Task: estimate the HSE06 result for a pair made of C substituting for O and Nb substituting for Hf in m-hafnium(IV) oxide (charge +2, spin 1/2, on the O site with 3 Hf at a mean 2.08 Å, about C1 symmetry, nucleus: O with 1 Nb at 2.13 Å and 3 Hf at 2.13 to 2.33 Å, 2.76 Å from the atom with the most spin).
Answer: oxygen-17 hyperfine interaction tensor eigenvalue closest to zero -3.09 MHz, oxygen-17 hyperfine interaction tensor eigenvalue with the middle absolute value -3.31 MHz, ¹⁷O A-tensor eigenvalue of largest magnitude -11.6 MHz and A<sub>iso</sub>^core(¹⁷O) 1.89 MHz

Q: What does HSE06 give for a pair made of Ga substituting for Al and La substituting for Al in corundum (aluminum(III) oxide) (charge -1, spin 1/2, about C1 symmetry, nucleus: O with 3 Al at 1.81 to 1.92 Å and 1 Ga at 1.98 Å, 1.98 Å from the atom with the most spin) (remark: this charge is never the stable one)?
A: The oxygen-17 hyperfine interaction tensor eigenvalue closest to zero is -147 MHz, the oxygen-17 hyperfine interaction tensor eigenvalue with the middle absolute value is -147 MHz, the ¹⁷O A-tensor eigenvalue of largest magnitude is -199 MHz and the A<sub>iso</sub>^core(¹⁷O) is 11.7 MHz.